Simulation summary

Formula  Space group  Functional  Density [g/cm³]  Cohesive energy [eV/atom]  States at Fermi level [per eV per atom]
Mg4PdPt  I4/mcm  PBE  5.62  3.12  0.34